First-principles data

Task: estimate the TPSS result for B₅AlN₆ (R3).
Answer: hole effective mass mh* harmonically averaged over directions 0.757 m0

Q: What does r2SCAN give for SnSi₅ (P3m1) (remark: doubtful: the gap is so narrow that the bands may be inverted)?
A: The hole effective mass mh* harmonically averaged over directions is 0.194 m0.

Task: estimate the GLLB-SC result for TiSi2O6 (C2) (-3% biaxial strain in the (001) plane, other dimensions held).
Answer: hole effective mass mh* harmonically averaged over directions 3.461 m0

Q: What does PBEsol give for Al₃V₃N₈ (Pm) (+1.5% biaxial strain parallel to (100), zero out-of-plane strain)?
A: The hole effective mass mh* harmonically averaged over directions is 2.324 m0, the energy difference ΔE with respect to the unstrained lattice is 5.660 meV per atom and the average in-plane stress (tensile positive) is 4.895 GPa.

Task: estimate the LDA result for ordered W₀.₇₅Mo₀.₂₅O₃ (P4/mmm) (remark: doubtful: the gap is so narrow that the bands may be inverted).
Answer: hole effective mass mh* harmonically averaged over directions 1.742 m0

Task: estimate the r2SCAN result for GeTi₃O₈ (P312) (remark: doubtful).
Answer: hole effective mass mh* harmonically averaged over directions 2.231 m0

Q: What does LDA give for SnGe₃SeTe₃ (Cm) (remark: doubtful: the gap is so narrow that the bands may be inverted)?
A: The hole effective mass mh* harmonically averaged over directions is 0.294 m0.

Task: estimate the PBE result for Ag₂TaNbO₆ (R3̄).
Answer: hole effective mass mh* harmonically averaged over directions 1.850 m0

Task: estimate the PBE result for Sc₂InGaN₄ (Pmm2) ((001) biaxial strain, ε = +0.5%) (remark: doubtful).
Answer: hole effective mass mh* harmonically averaged over directions 0.621 m0

Q: What does r2SCAN give for a sheet of TiSn₂S₃Se₃?
A: The hole effective mass mh* harmonically averaged over directions is 0.232 m0.

Q: What does r2SCAN give for ordered Ge₁.₅Si₁.₅N₄ (Pm)?
A: The hole effective mass mh* harmonically averaged over directions is 1.311 m0.

Q: What does mBJ give for Cd2TeSe (P-4m2) (-1.2% biaxial strain in the (110) plane)?
A: The hole effective mass mh* harmonically averaged over directions is 0.359 m0.

Task: estimate the optB88-vdW result for CsKAgLaCl₆ (F4̄3m).
Answer: hole effective mass mh* harmonically averaged over directions 0.858 m0

Task: estimate the GLLB-SC result for Ga₅AlP₆ (P3m1) (strained +2.25% in shear between [0001] and [11̄00]) (remark: doubtful: the result may have an error that comes from the set-up or the analysis).
Answer: hole effective mass mh* harmonically averaged over directions 0.275 m0

Task: estimate the WC result for hexagonal GaP (+1% uniaxial strain parallel to [11̄00]).
Answer: hole effective mass mh* harmonically averaged over directions 0.258 m0
In experiments on unstrained GaP (F-43m), the hole mass is 0.5 m_e (298 K).

Q: What does PBE+D3 give for ordered InSe₀.₅S₀.₅ (P1̄)?
A: The hole effective mass mh* harmonically averaged over directions is 0.316 m0.